Simulation summary

In5P4As (Imm2), (100) surface, 8.5 Å film / MACE-MPA-0 (machine-learned potential) / surface energy σ: 0.53 J/m²
alpha-PbO2-type SnO2 (Pbcn), (001) surface, 13.1 Å film / SevenNet-0 (machine-learned potential) / surface energy σ: 1.32 J/m²
(11-20) In2Ga2AlP5 surface (R3m), 4.0 Å film / GGA-PBE / surface energy σ: 0.51 J/m²
(001) rock-salt silver chloride surface (Fm-3m), 11.1 Å film / DFT-LDA (remark: doubtful: it includes the strain energy of another functional's geometry) / surface energy σ: 0.44 J/m²
(11-20) O3-type sodium chromium disulfide surface, 7.1 Å film / PET-OMat-S (machine-learned potential) / surface energy σ: 0.72 J/m²
(001) gamma-stannous fluoride surface (P41212), 8.2 Å film / PET-MAD-S 1.6 (machine-learned potential) / surface energy σ: 0.09 J/m²
alpha-GeTe (R3m), (11-20) surface, 10.4 Å film / GGA-PBEsol / surface energy σ: 0.40 J/m²
FeAsS (P21/c), (001) surface, 5.3 Å film / PET-OMat-S (machine-learned potential) / surface energy σ: 0.87 J/m²